[G0W0 from r2SCAN + r2SCAN relaxation energies] ceria (cerium dioxide), point defect Wᵢ (remark: a lower state may be missing; spin-orbit coupling matters here, and is left out; less sure for a partly filled d or f shell; r2SCAN misplaces the host's 4f levels; a charge may not be stable; the host's gap may be too narrow; not converged with the cell's size; not checked against measurements): transition level above valence band (+3/+2) = 1.83 eV
[r2SCAN meta-GGA] amorphous 1:1:2 indium-gallium-zinc oxide, O atom (neighbours Ga at 1.86 Å (which has 4 O), Zn at 1.97 Å (4 O), In at 2.04 Å (5 O); 3.13 Å from the defect) at an O vacancy (charge 0; the missing O was bonded to 1 In and 2 Ga; nearest metals Ga at 1.5 Å, Ga at 1.6 Å, In at 2.3 Å, Zn at 3.1 Å and Ga at 3.4 Å) (remark: such values missed their lab check; a learned potential made the glass): quadrupole coupling C_Q of ¹⁷O = 5.65 MHz, field-gradient asymmetry η = 0.41
[harmonic transition-state theory on RPBE//rev-vdW-DF2] reaction HCl* → Cl* + H* on Si-terminated CoSi2(111) precovered with 16.1 Si per nm², supercell area of 1.12 nm²: log10 of the forward rate constant in s⁻¹ (200 °C) = 8.4, log10 of the forward rate constant in s⁻¹ (300 °C) = 9.0, log10 of the forward rate constant in s⁻¹ (400 °C) = 9.4, log10 of the backward rate constant in s⁻¹ (300 °C, per site at unit coverages) = -1.1, log10 of the reaction probability per collision from the gas (300 °C) = -5.7
[r2SCAN+rVV10 on rev-vdW-DF2 geometries] pristine (0001) facet of Ru, ordered monolayer of the thiol C11H24S (R-SH → RS* + ½ H2, R = undecyl), 5.29 molecules/nm², 1 per cell (remark: this kind of calculation missed its lab check; such changes were mostly too negative): change in work function on coating = -2.47 eV
[scalar-relativistic Hartree-Fock] isolated neutral Se–Y atom pair, lowest-energy state found, with respect to the isolated atoms (remark: not checked against measurements): interaction energy (0.3 Å apart) = 8449.3 eV, interaction energy (0.35 Å apart) = 5719.1 eV, interaction energy (0.4 Å apart) = 3954.5 eV, interaction energy (0.45 Å apart) = 2842.3 eV, interaction energy (0.5 Å apart) = 2118.5 eV, interaction energy (0.6 Å apart) = 1139.6 eV
[optB88-vdW on rev-vdW-DF2 geometries] (0001)-oriented β-Si₃N₄ functionalized with OH (6.0 nm⁻²) and NH (6.0 nm⁻²), ordered monolayer of the aminosilane C10H17NSi (O-H* + R-SiMe2(NMe2) → O-SiMe2R* + HNMe2, R = phenyl), 2 molecules/nm², 1 per cell (remark: not checked against measurements): reaction energy per molecule (from the uncoated surface and the gas, negative if favourable) = -1.41 eV
[r2SCAN meta-GGA] diamond cubic silicon (space group Fd3̄m), Hᵢ–Au_Si pair, charge +1, C1 symmetry, local vibrational mode: the 2nd highest of 2, mainly a stretch of Si-H (remark: a nearby empty level may soften the modes too much; less sure, as it changed much in a smaller cell; rough, as the stretch pulls hard on its neighbours): isotope shift of the harmonic wavenumber (D in place of the defect's H) = -319.8 cm-1, harmonic H/D wavenumber ratio (D in place of the defect's H) = 1.379, isotope shift of the harmonic wavenumber (³⁰Si in place of ²⁸Si at a Si 1.67 Å from the defect's H) = -1.7 cm-1
[r2SCAN+rVV10] a 5-atom W cluster on bare α-Al2O3(0001), lowest flat-lying form (remark: the flat form isn't level): shortest W-W distance within the cluster = 2.27 Å, shortest distance to a surface O atom = 2.03 Å, net Bader charge on the cluster = 0.40 e, net Hirshfeld spin moment on the cluster = 1.3 μB, adhesion energy against the free cluster frozen in this shape (positive if bound) = 9.36 eV